1. the reaction MoCl5* → MoCl4* + Cl* on Mo(321) precovered with 10.8 H per nm², 1.11 nm² cell: rev-vdW-DF2 (remark: the saddle has no imaginary mode on a rigid slab; the layer rearranges into a higher form than its reference, and a lower one may exist; further bonds break past the saddle) stretched Mo-Cl bond length in the TS geometry (bond breaking) 3.14 Å, net adsorbate charge at the transition state from Bader analysis -1.72 e, ΔZPE‡ (forward) -0.01 eV